compound  symmetry  system  functional  remark  result
gaseous Ir(NH2)3  -  name: triamidoiridium  r2SCAN-D4//ωB97X-D3(BJ)  not checked against measurements  ionisation energy (vertical) 7.45 eV; adiabatic ionization potential 7.48 eV; adiabatic electron affinity -0.11 eV; anion VDE 1.07 eV
amorphous InGaZnO_x (In/Ga/Zn molar ratio 1/2/1)  -  Zn atom (bonded to 5 O at 1.92 to 2.32 Å), undefected host, quenched structure no. 2  DFT-r2SCAN  such values missed their lab check; a learned potential made the glass  C_Q (e²qQ/h) of ⁶⁷Zn 28.4 MHz; η<sub>Q</sub> 0.71
4H-SiC  P63mc  P on C's site next to a vacancy of C, 4H polytype, charge +2, spin 1/2, on the quasi-cubic site of C and the quasi-cubic site of C, about C1 symmetry, nucleus: Si with 3 C at 1.83 to 1.87 Å, with the most spin  PBEsol on HSE06 geometries  the isotropic part lacks core polarization  ²⁹Si isotropic hyperfine coupling constant -98.0 MHz; anisotropic ²⁹Si hyperfine constant b (A∥ = a + 2b) -20.4 MHz
Al occupying Si sites at the (211) twin boundary of C11b WSi<sub>2</sub>  -  solute on the Si site 2.0 Å away from the interface plane, boundary area of 0.85 nm² per solute atom  DFT-r2SCAN  not checked against measurements  segregation energy E<sub>seg</sub> (zero: solute substituting in bulk WSi<sub>2</sub>, negative: bound) 0.03 eV
V_O near the a-HfO<sub>2</sub>/a-In<sub>3</sub>GaZn<sub>2</sub>O<sub>8</sub> interface  -  2.9 Å into the amorphous In3GaZn2O8 from interface 1, total charge 0, reaction: the O vacancy + H2 → 2 H on its cations  DFT-r2SCAN  one path at one site in one model; the reactants have a lower arrangement; only H's modes are counted; not checked against measurements  zero-point vibrational energy (ZPVE) correction to the forward barrier height, with H -0.124 eV; ZPE correction to the forward barrier (D) -0.088 eV; ΔZPE‡_rev (H) -0.074 eV; ZPVE correction to the reverse reaction barrier with D -0.052 eV; zero-point vibrational energy (ZPVE) correction to the energy of reaction, with H -0.050 eV; ΔZPE of reaction for D -0.036 eV
5-atom Cu cluster on the bare m-ZrO<sub>2</sub>(-111) surface  -  putative global minimum, unreacted with the surface  DFT-PBEsol  the same calculation in r2SCAN+rVV10 missed its lab check  E<sub>b</sub> = [n E<sub>adatom</sub>/slab − E<sub>cluster</sub>/slab − (n − 1) E<sub>slab</sub>]/n 1.30 eV; energy to remove one atom from the cluster as an isolated adatom 1.54 eV; E<sub>form</sub> per atom (vs. bulk metal) 1.33 eV; E<sub>bind</sub> per atom, free-atom reference (positive = stable) 2.74 eV; energy required to break up into separate 3- and 2-atom clusters on the surface 1.61 eV
amorphous Al<sub>2</sub>O<sub>3</sub> with 7.2×10¹⁴ OH/cm²  -  reaction OH* + phenol → OPh* + H2O, 1.11 nm² of surface per supercell  r2SCAN+rVV10  not checked against measurements; one patch of a glass that a learned potential made; other bonds change too; the slab has a lower form  ΔE, separated reactants → separated products -0.56 eV; desorption energy of the gaseous by-product 0.24 eV
rutile GeO2  P42/mnm  Al migration by the interstitial mechanism, path: the lowest for long-range travel along one line, charge +3  DFT-r2SCAN  not checked against measurements  diffusion barrier at -1.5% volume change under isotropic (hydrostatic) strain 0.579 eV; diffusion barrier at +1.5% volume change under isotropic (hydrostatic) strain 0.496 eV; activation energy for migration under -2% biaxial strain in the (001) plane 0.604 eV; activation energy for migration under +2% biaxial strain in the (001) plane 0.476 eV; activation energy for migration in the most favorable orientation, uniaxially stressed along [100] to -1% strain 0.653 eV; activation energy for migration in the most favorable orientation, uniaxially stressed along [100] to +1% strain 0.633 eV
the aqueous oxidation of the Si-H bond of Si(SiH3)F2-H (a cluster model of silicon) by HO2⁻  -  3 further explicit waters, etchant at 1 mol/L, multistep oxidation  ωB97M-V/SMD//B3LYP-D4  this method missed its lab check; no saddle was found, so a constrained structure stands in for it  relative electronic energy of TS1 (Si–O bond forming, separated reactants = 0) -26.0 kJ mol⁻¹
180° domain wall on the (110) plane of Pca2_1 Hf<sub>0.75</sub>Zr<sub>0.25</sub>O<sub>2</sub>  -  with the tetragonal pattern kept and the polar layers shifted by half a cell, cations ordered with one Zr in each 12-atom cell  LDA on r2SCAN+rVV10 geometries  not checked against measurements; the cell's two walls differ  domain wall energy per unit area 443.4 mJ/m²; coherent domain-wall motion barrier per step, with O kept in its cation tetrahedron 36.7 mJ/m²
Cr<sub>5</sub>B<sub>3</sub>  I4/mcm, #140  DFT-r2SCAN optimised crystal structure  r2SCAN + Boltzmann transport with a constant mean free path  not checked against measurements  transverse Lorentz-force magnetoresistance Δρ/ρ (mean over three axes, B × MFP = 100 T nm) 4.3 %; transverse Lorentz-force magnetoresistance Δρ/ρ (mean over three axes, B × MFP = 1000 T nm) 67 %; orbital magnetoresistance with field parallel to current (average of three axes, B times mean free path = 100 T nm) 2.3 %; orbital magnetoresistance with field parallel to current (average of three axes, B times mean free path = 1000 T nm) 28 %
amorphous In-Ga-Zn oxide (In:Ga:Zn = 3:2:1)  -  O atom (neighbours Zn at 1.96 Å (which has 4 O), In at 1.99 Å (4 O), In at 2.07 Å (5 O)), defect-free, quenched sample 2  LAK ΔSCF on r2SCAN geometries  not checked against measurements; a learned potential made the glass  O 1s core-level shift (CLS) from the mean O binding energy in the pristine film 0.06 eV
the gas-phase dissociative electron attachment e⁻ + Ir(CO)(CNMe) → Ir(CO)⁻ + CNMe  -  CNMe: methyl isocyanide  CCSD(T)//ωB97X-D3(BJ)  not checked against measurements; includes a large, rough spin-orbit shift  thermochemical threshold at 0 K 0.84 eV
the aqueous cleavage of the Si-C bond of SiF3-CH3 (a cluster model of a low-k organosilicate) by F⁻  -  3 further explicit waters, etchant at 1 mol/L, associative path  DLPNO-CCSD(T)/CBS//B3LYP-D4 plus ωB97M-V/SMD solvation  this method missed its lab check  Gibbs free energy of the reactant complex relative to the separated reactants at 25 °C 37.5 kJ mol⁻¹; Gibbs energy of the first transition state relative to the separated reactants (Si-F forms and Si-O forms, 25 °C) 98.1 kJ/mol; relative Gibbs energy of the intermediate adduct (25 °C, separated reactants taken as zero) 26.1 kJ mol⁻¹; free energy of the second transition state (Si–C bond breaking and hydrogen transfer) relative to the isolated reactants at 25 °C 133.6 kJ mol⁻¹; ΔG(separated reactants → product complex) at 25 °C -104.8 kJ mol⁻¹
atomic H adsorbed on Mo(110) precovered with 8.0 N per nm²  -  1.12 nm² cell  rev-vdW-DF2  -  nearest surface Mo distance from adsorbate H 1.89 Å
C<sub>2</sub>H<sub>6</sub>(ads) on Si<sub>0.5</sub>Ge<sub>0.5</sub>(100)-(2×1)-H, with two H per dimer, one on each atom  -  molecularly adsorbed at 0.82 per nm²  RPBE-D3//r2SCAN+rVV10  not checked against measurements; one random arrangement of the alloy  binding energy to the surface (negative if bound) -0.20 eV
the reaction Al(N(CH3)2)3* + TiCl4* → Al(N(CH3)2)3Cl* + TiCl3* on Al-terminated Al3Ti(110)  -  -  harmonic transition-state theory on r2SCAN+rVV10//rev-vdW-DF2  the same calculation in rev-vdW-DF2 missed its lab check on barriers  log10 of the site-normalized forward rate constant in s⁻¹ at unit coverages, 200 °C -1.5; log10 of the site-normalized forward rate constant in s⁻¹ at unit coverages, 300 °C 1.1; log10 of the site-normalized forward rate constant in s⁻¹ at unit coverages, 400 °C 3.0
GaP  F-43m, #216  C substituting for P at the (110) antiphase boundary, after in-plane rigid-body translation from the ideal structure, charge state -1, relative to the same site in the bulk  r2SCAN (VASP)  not checked against measurements; the reference site may not be converged  E<sub>seg</sub> (1.0 Å from the fault midplane, coordinated by 1 P + 3 Ga) -0.051 eV; segregation energy at a site with 4 gallium neighbours, 2.9 Å from the fault centre -0.079 eV; segregation energy at a site with 4 gallium neighbours, 4.8 Å from the fault centre 0.008 eV; segregation energy at a site with 4 gallium neighbours, 6.8 Å from the fault centre -0.070 eV
the reaction Rh(EtCp)(cod)* + O* → Rh(cyclo[CH2CH2CHCHCH2CHCHCH])(EtCp)* + OH* on Rh(111)  -  cod: 1,5-cyclooctadiene  RPBE//rev-vdW-DF2  this method puts whole depositions too far uphill  reaction energy relative to isolated adsorbed species, without coadsorbate interactions 0.04 eV
bixbyite In<sub>2</sub>O<sub>3</sub>  -  C–H complex (C<sub>O</sub>–H<sub>i</sub>), charge -1, C1 symmetry, local vibrational mode: the 4th highest of 4, a bend or wag of H across its bond to C  DFT-r2SCAN  -  kinetic energy distribution (KED) fraction for the H atom in the defect 0.77; kinetic energy distribution (KED) fraction for the C atom in the defect 0.10; vibration angle of the defect's H atom from a ⟨110⟩ direction 7 degrees
Ir  Fm-3m  free-standing 1.09 nm thick (110) film, 8 atomic layers, with 9.5 N atoms/nm² adsorbed in an ordered layer on the top face, 300 K, current along [1-10]  PBEsol + non-self-consistent spin-orbit coupling on rescaled r2SCAN geometries  not checked against measurements  ballistic conductance normalised to width 18.6 G₀/nm; area-normalized ballistic conductance 1.33 ×10¹⁵ S/m²; ratio of ballistic conductance per cross-sectional area to that of the bulk 0.684; conductivity relative to bulk at the same constant relaxation time 0.437
Heusler AlScNi<sub>2</sub>  -  (110) single crystal, transport along [1-10], fully diffuse surface scattering (p = 0)  r2SCAN + a Boltzmann size-effect model  not checked against measurements; its bulk resistivity comes from a calculation that missed its lab check  electrical resistivity as a 5 nm thin film at 295 K 31.1 uOhm cm; electrical resistivity as a 10 nm thin film at 295 K 21.9 uOhm cm; electrical resistivity as a 20 nm thin film at 295 K 17.3 uOhm cm
low-density amorphous structure of InGaZnO<sub>4</sub> at 4.75 grams per cubic centimetre  -  O atom (neighbours Ga at 1.91 Å (which has 4 O), In at 2.05 Å (5 O), In at 2.25 Å (5 O), In at 2.65 Å (6 O)), undefected host, quenched structure no. 2  LAK ΔSCF on r2SCAN geometries  not checked against measurements; a learned potential made the glass  O 1s core-level shift (CLS) from the mean O binding energy in the pristine film -0.02 eV
amorphous sp²-bonded BN  -  one Ar atom  PBE0-D3(BJ) on r2SCAN+rVV10 geometries  not checked against measurements; the glass is a bond-switching model; in some cells counted from a lower form of the glass  solution energy at the most stable site (relative to the free gas, negative if bound, median of 5 cells) -0.19 eV
fcc Cs  -  -  RPBE + Boltzmann transport with electron-phonon scattering  the same calculation in r2SCAN missed its lab check on Hall coefficients for a constant mean free path  low-field Hall coefficient R<sub>0</sub> at T = 295 K -7.64 ×10⁻¹⁰ m³/C; Hall mobility limited by electron-phonon scattering at T = 295 K 32 cm2/V·s
Te substituting for P in free-standing puckered monolayer black phosphorus  -  -  DFT-HSE06  not checked against measurements  formation energy when neutral (from solid Te and black P) 1.43 eV; formation energy when neutral (with P from the monolayer itself and the rest from the elements) 1.44 eV
reaction MoF6* + H* → MoF5* + HF* on Si-terminated tetragonal MoSi2(112) precovered with 7.3 H per nm²  -  slab area 1.24 × 10⁻¹⁴ cm² per cell  r2SCAN+rVV10//rev-vdW-DF2  the same calculation in rev-vdW-DF2 missed its lab check on clean surfaces' barriers; the surface itself rearranges; the layer rearranges into a higher form than its reference, and a lower one may exist; a ligand has nearly left the adsorbed molecule; a lower path, on which other bonds change too, may exist  E<sub>act</sub> vs. separately adsorbed reactants 2.57 eV
Br transfer from Al(N(CH<sub>3</sub>)<sub>2</sub>)3Br* to the Al/Sc-terminated Al<sub>3</sub>Sc(111) surface to give Al(N(CH<sub>3</sub>)<sub>2</sub>)3* and Br*  -  -  rev-vdW-DF2  this method puts whole depositions too far uphill  reaction energy relative to isolated adsorbed species, without coadsorbate interactions -0.13 eV
bare Cu(111)  -  Si atom (in ISi; bonded to I, and to 3 Cu of the surface) of reacted SiI4 (split into ISi (on Cu) and 3 × I (on Cu)), coverage 1.14 per nm²  PBEsol ΔSCF on r2SCAN+rVV10 geometries  its lab check passed, but had no case like this; other products may be lower  silicon 2p3/2 electron binding energy below the Fermi level after calibration against a single experimental peak 99.61 eV
beta-Si3N4  P63/m  interstitial N, net spin 1 μB at charge -2 and 0 μB at charge -3, in a metastable form at charge -2  DFT-r2SCAN  one charge is never the lowest (negative U); an unsure charge correction; from an extrapolated curve; such values missed their lab check  E(q = -2, R<sub>eq</sub> of q = -3) − E(q = -2, R<sub>eq</sub> of q = -2) 0.59 eV; HR factor, q = -2, starting at the q = -3 geometry 9.6
amorphous InGaZnO_x (In/Ga/Zn molar ratio 5/1/6)  -  O atom (bonded to 3 In and 1 Zn; 2.61 Å from the defect) at an O vacancy holding one H (charge -1; as H on metal; the missing O was bonded to 2 In and 2 Zn; nearest metals In at 1.6 Å, In at 1.9 Å, In at 2.5 Å, Zn at 2.5 Å and Zn at 2.8 Å)  HSE06 on r2SCAN geometries  such values missed their lab check; a learned potential made the glass; it may ionize in a larger cell; metals trap two of the electrons, and in HSE06 such forms are almost never as stable as charge +1; includes a lasting rearrangement of the glass  ¹⁷O NMR quadrupolar coupling parameter C_Q 2.93 MHz
amorphous AlOF  -  reaction Al(acac)* + F* + Sn(acac)2(g) → Al(acac)2* + SnF(acac)(g) at a top Al atom (originally bonded to 4 F and 2 O), in a rebuilt form of the surface, 1.39 nm² cell  ωB97M-V//r2SCAN+rVV10  not checked against measurements; a state may be metastable; one site of one small amorphous model  reaction energy of ligand uptake 0.12 eV